Computed values

Compound, Space group, Functional, Volume [Å³/atom]
Cs2PbZn2S4, "C2/m, No. 12", SevenNet-l3i5 (machine-learned potential), 29